crystal	symmetry	experimental value	functional	bulk modulus B0 [GPa]
TaAl28	I-43m, No. 217	-	r2SCAN meta-GGA	92
Hf2Ni4ZnAl	P-3m1, No. 164	-	r2SCAN meta-GGA	168
SrTaO3	P4/mbm, No. 127	-	r2SCAN meta-GGA	187
magnesium monoxide	P63/mmc, No. 194	MgO (Fm-3m): bulk modulus = 163 GPa (300 K, adiabatic)	r2SCAN meta-GGA	165
Ni6Sn2B	Fm-3m, No. 225	-	r2SCAN meta-GGA	184
Sc8PtZn2	C2/m, No. 12	-	r2SCAN meta-GGA	73
La3Cu2Si3	Cmcm, No. 63	-	r2SCAN meta-GGA	74
Y6Ag2Ge	P-62m	-	r2SCAN meta-GGA	59
BaSr2In2	P4/mbm, No. 127	-	r2SCAN meta-GGA	23
TiNbMn2	Fm-3m, No. 225	-	r2SCAN meta-GGA	185
Ag5SF2	Cm, No. 8	-	r2SCAN meta-GGA	73
K2MnP2O7	P21/c, No. 14	-	r2SCAN+U	61
HfZr2NiRh2Al3	Amm2, No. 38	-	r2SCAN meta-GGA	159
Au7P10I	P-62m	-	r2SCAN meta-GGA	89
Tm3Mn3Ga2Si	P-62m, No. 189	-	r2SCAN meta-GGA	80
Fe3Rh2Pt3	Immm, No. 71	-	r2SCAN meta-GGA	220
LaPt6B2	P6/mmm, No. 191	-	r2SCAN meta-GGA	183
TaWMo6	P4/mmm, No. 123	-	r2SCAN meta-GGA	270
RuGa2Al6	P-62m, No. 189	-	r2SCAN meta-GGA	100
CeCoSi2	Cmcm, No. 63	-	r2SCAN meta-GGA	119
La6CoIr2Au	R3	-	r2SCAN meta-GGA	33
RbZn2(HPO4)(PO4)	P-1	-	r2SCAN meta-GGA	43
ErFe4B	P6/mmm, No. 191	-	r2SCAN meta-GGA	157
MgCu5Zn2	P4/mmm, No. 123	-	r2SCAN meta-GGA	119